Computed values

Fe2O3 (iron(III) oxide) in #167, (0001) surface plane, 6.6 Å film / DFT-PBEsol / surface energy 1.40 J m-2 [observed: Fe2O3 (R-3c): mean surface energy = 1.357 J/m²]
Ni2GeSi in #26, (010) surface plane, 17.2 Å film / DFT-PBE / surface energy 1.88 J m-2
MgIr2Si in Fm-3m, (110) surface, 6.3 Å film / DFT-PBEsol / surface energy 1.62 J m-2
Al (aluminum), (110) surface plane, 9.9 Å film / SevenNet-0 (machine-learned potential) / surface energy 0.71 J m-2 [observed: Al (Fm-3m): mean surface energy = 1.14 J/m² (at 23-32% of melting temperature, possibly oxidized surface, void annealing)]
zinc-blende BP in F-43m, (110) surface, 7.9 Å film / DFT-PBE / surface energy 1.96 J m-2
Ga2AsBi in #160, (11-20) surface plane, 8.5 Å film / vdW-DF-cx (remark: doubtful: it includes the strain energy of another functional's geometry) / surface energy 0.48 J m-2
Si3C in #156, (11-20) surface plane, 10.1 Å film / DFT-PBEsol / surface energy 0.63 J m-2
SrAg2AlSb in I4mm, (100) surface, 6.7 Å film / PET-OMat-S (machine-learned potential) / surface energy 0.65 J m-2
TiW2CN2 in #187, (11-20) surface plane, 8.6 Å film / DFT-PBE (remark: doubtful: it includes the strain energy of another functional's geometry) / surface energy 3.27 J m-2
In4NP3 in #160, (11-20) surface plane, 8.1 Å film / DFT-PBE / surface energy 0.45 J m-2
NiPb3P4 in #121, (100) surface plane, 11.9 Å film / DFT-r2SCAN (remark: doubtful: it includes the strain energy of another functional's geometry) / surface energy 0.32 J m-2
PtNiSi2 in #31, (100) surface plane, 7.0 Å film / PET-OMAD-S (machine-learned potential) / surface energy 1.85 J m-2
scheelite-type zirconium germanate, (001) surface plane, 10.7 Å film / DFT (LDA) (remark: doubtful: it includes the strain energy of another functional's geometry) / surface energy 1.40 J m-2
NiAs2O6 in #162, (11-20) surface plane, 9.7 Å film / DFT-PBE / surface energy 1.00 J m-2
NaTl (sodium thallide) in #227, (001) surface plane, 11.2 Å film / DFT-PBEsol / surface energy 0.41 J m-2
NiIn2 in I4/mcm, (101) surface, 8.4 Å film / DFT-PBE / surface energy 0.67 J m-2
TaNbCTe in #44, (100) surface plane, 9.6 Å film / DFT-PBE / surface energy 0.77 J m-2
tetragonal silver indium selenide, (110) surface plane, 6.6 Å film / DFT-PBE / surface energy 0.27 J m-2
SrCdSbF in #129, (100) surface plane, 8.9 Å film / PET-MAD-S 1.6 (machine-learned potential) / surface energy 0.59 J m-2
face-centered cubic cobalt, (111) surface plane, 10.2 Å film / DFT-PBEsol (remark: doubtful: it includes the strain energy of another functional's geometry) / surface energy 2.46 J m-2 [observed: Co (Fm-3m): mean surface energy = 1.95 J/m² (solid-vapour, near melting point)]
Na4SnS4 (sodium tetrathiostannate) in #114, (001) surface plane, 13.9 Å film / DFT (LDA) (remark: doubtful: it includes the strain energy of another functional's geometry) / surface energy 0.46 J m-2
CdSe2O5 in #15, (001) surface plane, 13.1 Å film / DFT-PBEsol / surface energy 0.21 J m-2
2H-gallium arsenide, (10-10) surface plane, 6.9 Å film / DFT-PBEsol / surface energy 0.60 J m-2 [observed: GaAs (zinc-blende, F-43m): surface energy = 0.86 J/m² ((110) face)]
Au3AgIn in #156, (11-20) surface plane, 9.2 Å film / DFT (LDA) (remark: doubtful: it includes the strain energy of another functional's geometry) / surface energy 1.14 J m-2